Mo(110)/m-HfO<sub>2</sub>(010)/Mo(110) MIM structure with 5.6 added oxygen atoms per nm², Y on Hf's site (3.0 Å into the monoclinic HfO2(010) from the electrode's outer plane; nearest its centre are Y at 0.0 Å, O at 2.2 Å and O at 2.2 Å) in a stack / PBEsol on r²SCAN geometries (remark: atoms' shifts narrowly missed their lab check; one small model of the interface; atoms move off their sites) / change in Hf 4f binding energy on introducing the defect (initial-state model, single atom, higher in value of 2 kinds of site 3.4 Å from the defect centre) -0.03 eV / defect-induced ΔE<sub>B</sub>(Mo 3d) (initial state, one atom 3.4 Å from the defect center, lower of 2 distinct values there) -0.06 eV / change in Mo 3d binding energy on introducing the defect (initial-state model, single atom, higher in value of 2 kinds of site 3.4 Å from the defect centre) 0.07 eV / initial-state O 1s binding energy shift due to the defect, for a single atom 3.4 Å from the defect centre 0.63 eV / defect-induced initial-state Hf 4f binding-energy shift for one atom 3.5 Å from the defect center (3rd highest value among 3 site types at that distance) -0.10 eV / defect-induced Hf 4f BE shift without final-state effects (one atom 3.5 Å from the defect center, 2nd highest signed value of the 3 site types there) -0.02 eV
TiN(001)/a-HfO<sub>2</sub>/TiN(001) stack, interstitial O (1.9 Å into the amorphous HfO2 from the electrode's outer plane; nearest its centre are O at 0.0 Å, Hf at 2.0 Å and Ti at 2.0 Å) in a stack / PBEsol on r²SCAN geometries (remark: atoms' shifts narrowly missed their lab check; one small model of the interface; the stack has a lower, rebuilt form; includes a wider rearrangement of the stack; atoms move off their sites) / defect-induced ΔE<sub>B</sub>(Hf 4f) (initial state, one atom 2.0 Å from the defect center, lower of 2 distinct values there) -0.21 eV / change in Hf 4f binding energy on introducing the defect (initial-state model, single atom, higher in value of 2 kinds of site 2.0 Å from the defect centre) 0.45 eV / initial-state Ti 2p binding energy shift due to the defect, for a single atom 2.0 Å from the defect centre 0.09 eV / initial-state O 1s binding energy shift due to the defect, for a single atom 2.6 Å from the defect centre -0.40 eV / initial-state O 1s binding energy shift due to the defect, for a single atom 2.7 Å from the defect centre -0.64 eV / initial-state contribution to the defect-induced N 1s binding-energy shift ΔE<sub>B</sub>, averaged over 2 atoms 2.8 Å from the defect center (algebraically lower of 2 distinct shifts at that distance) -0.14 eV
o-Hf<sub>0.5</sub>Zr<sub>0.5</sub>O<sub>2</sub>(100) on a-SiO<sub>2</sub>, O vacancy with added F (charge -1; 0.7 Å into the orthorhombic Hf0.5Zr0.5O2 from the interface; nearest its centre are F at 0.0 Å, Hf at 2.1 Å and Zr at 2.2 Å) in a stack / PBEsol on HSE06 geometries (remark: atoms' shifts narrowly missed their lab check; one small model of the interface; the alloy is an ordered stand-in) / initial-state Hf 4f binding energy shift due to the defect, for a single atom 2.1 Å from the defect centre 0.27 eV / initial-state Zr 3d binding energy shift due to the defect, for a single atom 2.2 Å from the defect centre -0.65 eV / defect-induced ΔE<sub>B</sub>(O 1s) (initial state, one atom 2.6 Å from the defect center, lower of 2 distinct values there) -0.27 eV / change in O 1s binding energy on introducing the defect (initial-state model, single atom, higher in value of 2 kinds of site 2.6 Å from the defect centre) -0.10 eV / defect-induced ΔE<sub>B</sub>(O 1s) (initial state, one atom 2.7 Å from the defect center, lower of 2 distinct values there) -0.13 eV / change in O 1s binding energy on introducing the defect (initial-state model, single atom, higher in value of 2 kinds of site 2.7 Å from the defect centre) -0.06 eV